Mo4W2C5Si [P3m1], substitutional vanadium on the tungsten site (6-fold site), 16.7% V | r2SCAN meta-GGA | unit cell dimension a: 2.921 Å | lattice constant c: 17.86 Å | average nearest-neighbor distance at the 6-coordinate dopant site: 2.186 Å | volume change per atom: -0.628 %
ordered Ga0.125Al0.875As [Amm2] | r2SCAN meta-GGA | unit cell dimension a: 4.017 Å | b lattice parameter: 16.06 Å | lattice constant c: 11.35 Å